Simulation summary

KCN4HO5 (Cc)
functional: r2SCAN meta-GGA
distance to the next valence band: 0.00 eV

Sr2InS4 (P-1)
functional: r²SCAN+rVV10
distance to the next valence band: 0.00 eV

CaLaMgNbO6 (Cm)
functional: r2SCAN meta-GGA
distance to the next valence band: 0.03 eV

LiLaTe2 (Pmmn)
functional: r²SCAN+rVV10
distance to the next valence band: 0.24 eV

KLaAg2Sb2 (P-3m1)
functional: r²SCAN+rVV10
distance to the next valence band: 0.00 eV

Ge3Si2O(PO4)6 (P-31c)
functional: r2SCAN meta-GGA
distance to the next valence band: 0.00 eV

C8H5ClN4 (P-1)
functional: r²SCAN+rVV10
distance to the next valence band: 0.16 eV

Ca2Ag3AsO6 (C2/m)
functional: r2SCAN meta-GGA
distance to the next valence band: 0.23 eV